Calculated properties

Within HSE06//r2SCAN+rVV10, the removal of one surface atom as SiS(g) on 4H-SiC(11-20), clean before adsorbing 3.7 S nm⁻² (in-plane supercell area: 1.07 nm2) (remark: not checked against measurements; an upper bound) is found to have a removal energy (at the easiest site found, with any ligands taken from the surface) of 5.81 eV. Within rev-vdW-DF2//r2SCAN+rVV10, the removal of one surface atom as Ta(g) on bare TaN(100) in the cubic structure following oxygen adsorption, 5.2 × 10¹⁴ cm⁻² O added (in-plane supercell area: 0.77 nm2) (remark: not checked against measurements; a rebuilt layer, which a real surface needn't reach; an upper bound; r2SCAN+rVV10's magnetism here may be an artefact; the starting surface has a lower form) is found to have a removal energy (at the easiest site found, with any ligands taken from the surface) of 11.20 eV. Within rev-vdW-DF2//r2SCAN+rVV10, the removal of one surface atom as SiF3(g) on F-covered Si(100) at 13.5 F atoms/nm², starting from the clean p(2×2) buckled-dimer surface (in-plane supercell area: 1.18 nm2) (remark: not checked against measurements; a rebuilt layer, which a real surface needn't reach; an upper bound) is found to have a removal energy (at the easiest site found, with any ligands taken from the surface) of 2.68 eV. The removal of one surface atom as Ge(g) on Ge(111):H (1 ML H on the top Ge atoms) after adsorption of 2.4 O per nm² (in-plane supercell area: 1.25 nm2) was studied in r2SCAN+rVV10 (remark: not checked against measurements; an upper bound), where its removal energy (at the easiest site found, with any ligands taken from the surface) equals 5.63 eV. Within HSE06//r2SCAN+rVV10, the removal of one surface atom as HfF4(g) on HF/a-HfO2 (coverage 15.1 nm⁻², clean starting surface) (in-plane supercell area: 1.20 nm2) (remark: not checked against measurements; a rebuilt layer, which a real surface needn't reach; an upper bound; one patch of a glass that a learned potential made) is found to have a removal energy (at the easiest site found, with any ligands taken from the surface) of 2.76 eV. The removal of one surface atom as SiCl4(g) on Cl-substituted α-quartz SiO2(0001) (4.9 O nm⁻² removed from the clean siloxane surface, 2 Cl added per O removed) (in-plane supercell area: 1.44 nm2) was studied in rev-vdW-DF2//r2SCAN+rVV10 (remark: not checked against measurements; a rebuilt layer, which a real surface needn't reach; an upper bound), where its removal energy (at the easiest site found, with any ligands taken from the surface) equals 1.23 eV. Within r2SCAN+rVV10, the removal of one surface atom as C(g) on diamond(100)-(2×1), with one H on each dimer atom, after adsorbing 15.8 O per nm² (in-plane supercell area: 1.01 nm2) (remark: not checked against measurements; an upper bound) is found to have a removal energy (at the easiest site found, with any ligands taken from the surface) of 9.64 eV. The removal of one surface atom as AuF(g) on bare Au(111) following fluorine adsorption, 27.5 × 10¹⁴ cm⁻² F added (in-plane supercell area: 0.87 nm2) was studied in rev-vdW-DF2//r2SCAN+rVV10 (remark: not checked against measurements; a rebuilt layer, which a real surface needn't reach; an upper bound), where its removal energy (at the easiest site found, with any ligands taken from the surface) equals 3.10 eV. Within RPBE//r2SCAN+rVV10, the removal of one surface atom as Pd(g) on bare Pd(111) following oxygen adsorption, 22.9 × 10¹⁴ cm⁻² O added (in-plane supercell area: 0.79 nm2) (remark: not checked against measurements; a rebuilt layer, which a real surface needn't reach; an upper bound; its electronic state is in doubt; r2SCAN+rVV10's magnetism here may be an artefact) is found to have a removal energy (at the easiest site found, with any ligands taken from the surface) of 3.22 eV. Within rev-vdW-DF2//r2SCAN+rVV10, the removal of one surface atom as H2O(g) on initially bare bixbyite Y2O3(111) surface at an adsorbed HBr coverage of 4.6 nm⁻² (in-plane supercell area: 1.94 nm2) (remark: not checked against measurements; a rebuilt layer, which a real surface needn't reach; an upper bound) is found to have a removal energy (at the easiest site found, with any ligands taken from the surface) of 1.33 eV. Within rev-vdW-DF2//r2SCAN+rVV10, the removal of one surface atom as H2O(g) on hydroxylated m-ZrO2(001) (7.5 bridging OH/nm²) after adsorption of 3.7 HF/nm² (in-plane supercell area: 1.07 nm2) (remark: not checked against measurements; an upper bound) is found to have a removal energy (at the easiest site found, with any ligands taken from the surface) of 1.08 eV. Within RPBE//r2SCAN+rVV10, the removal of one surface atom as Ta(g) on bare Ta(110) following chlorine adsorption, 13.0 × 10¹⁴ cm⁻² Cl added (in-plane supercell area: 0.92 nm2) (remark: not checked against measurements; an upper bound) is found to have a removal energy (at the easiest site found, with any ligands taken from the surface) of 8.98 eV. Within HSE06//r2SCAN+rVV10, the removal of one surface atom as SrCl2(g) on clean SrO-terminated tetragonal SrTiO3(001) surface after substitution of 5.0 O nm⁻² by 2 Cl each (in-plane supercell area: 1.21 nm2) (remark: not checked against measurements; a rebuilt layer, which a real surface needn't reach; an upper bound) is found to have a removal energy (at the easiest site found, with any ligands taken from the surface) of 2.54 eV. Within r2SCAN+rVV10, the removal of one surface atom as TiF4(g) on 0.8 HF nm⁻² adsorbed on fluorinated anatase TiO2(001) bearing 4.7 terminal F nm⁻² (in-plane supercell area: 1.28 nm2) (remark: not checked against measurements; a rebuilt layer, which a real surface needn't reach; an upper bound) is found to have a removal energy (at the easiest site found, with any ligands taken from the surface) of 4.61 eV. The removal of one surface atom as AsO(g) on clean GaAs(110) surface after uptake of 13.3 O atoms/nm² (in-plane supercell area: 1.35 nm2) was studied in HSE06//r2SCAN+rVV10 (remark: not checked against measurements; a rebuilt layer, which a real surface needn't reach; an upper bound), where its removal energy (at the easiest site found, with any ligands taken from the surface) equals 4.77 eV. The removal of one surface atom as Rh(g) on initially bare Rh(100), after adsorbing 7.0 Br per nm² (1.15 nm² cell) was studied in r2SCAN+rVV10 (remark: not checked against measurements; an upper bound; its electronic state is in doubt; r2SCAN+rVV10's magnetism here may be an artefact), where its removal energy (at the easiest site found, with any ligands taken from the surface) equals 5.84 eV. Within HSE06//r2SCAN+rVV10, the removal of one surface atom as NH3(g) on GaN(10-10) carrying 8.1 × 10¹⁴ HCl cm⁻² on a termination of one OH per top Ga and one H per top N (in-plane supercell area: 0.99 nm2) (remark: not checked against measurements; a rebuilt layer, which a real surface needn't reach; an upper bound) is found to have a removal energy (at the easiest site found, with any ligands taken from the surface) of 2.65 eV. The removal of one surface atom as AlBr(g) on bare Al(100) following bromine adsorption, 12.6 × 10¹⁴ cm⁻² Br added (in-plane supercell area: 1.27 nm2) was studied in RPBE//r2SCAN+rVV10 (remark: not checked against measurements; a rebuilt layer, which a real surface needn't reach; an upper bound), where its removal energy (at the easiest site found, with any ligands taken from the surface) equals 0.37 eV. Within r2SCAN+rVV10, the removal of one surface atom as CuBr(g) on HBr/Cu2O(111) (7.3 molecules nm⁻² adsorbed on the clean surface) (in-plane supercell area: 1.24 nm2) (remark: not checked against measurements; a rebuilt layer, which a real surface needn't reach; an upper bound) is found to have a removal energy (at the easiest site found, with any ligands taken from the surface) of 2.49 eV. The removal of one surface atom as LaF3(g) on fluorinated h-La2O3(0001) with F, rearranged, in which 5.0 O/nm² have each become 2 F (in-plane supercell area: 1.20 nm2) was studied in r2SCAN+rVV10 (remark: not checked against measurements; an upper bound), where its removal energy (at the easiest site found, with any ligands taken from the surface) equals 5.66 eV. Within rev-vdW-DF2//r2SCAN+rVV10, the removal of one surface atom as GeCl4(g) on GeO2(110) (rutile, initially clean) + 5.6 HCl(ads) per nm² (in-plane supercell area: 1.07 nm2) (remark: not checked against measurements; an upper bound; sensitive to the slab's thickness) is found to have a removal energy (at the easiest site found, with any ligands taken from the surface) of 1.75 eV. The removal of one surface atom as AlF3(g) on rearranged form of fluorinated α-Al2O3(1-102), with terminal F and bridging F, after replacing 3.3 O per nm² by 2 F each (1.22 nm² cell) was studied in r2SCAN+rVV10 (remark: not checked against measurements; a rebuilt layer, which a real surface needn't reach; an upper bound), where its removal energy (at the easiest site found, with any ligands taken from the surface) equals 3.52 eV.